Computed values

| Compound | Case | Theory | Remark | Dopant or impurity segregation energy, bulk W substitutional site as zero (negative if trapped) [eV] |
|---|---|---|---|---|
| chlorine solute at the Σ3[1-10](112) symmetrical tilt grain boundary in body-centered cubic tungsten | most favorable interstitial site, 1 solute per 0.74 nm² of boundary | r2SCAN meta-GGA | this method missed its lab check | 1.05 |